Computed values

Q: What does PET-MAD-S 1.6 (machine-learned potential) give for rhombohedral In5GaAlN7 (space group R3m)?
A: The volume is 11.5 Å³/atom.

Task: estimate the PBEsol result for tetragonal ZrCo2Ge3 (space group I4/mmm) (biaxial ε∥ = -3%, (001) plane).
Answer: volume 14.4 Å³/atom